DFT results

Q: What does PBEsol give for Au2K6SSe3 [R3]?
A: The average ε∞ is 3.803, the n∞ (orientational average) is 1.950 and the birefringence (ne − no) is 0.402.

Q: What does HSE06 give for Cu2O4Zn [I41/amd]?
A: The computed Eg (direct) is 2.393 eV.

Task: estimate the PET-MAD-S 1.6 (machine-learned potential) result for AgSiZr2 [P4/mmm].
Answer: lowest zone-center optical phonon frequency (negative if imaginary) 106.0 cm-1

Task: estimate the HSE06 result for CoNb2 [I4/mcm].
Answer: cell volume per atom 15.2 A^3/atom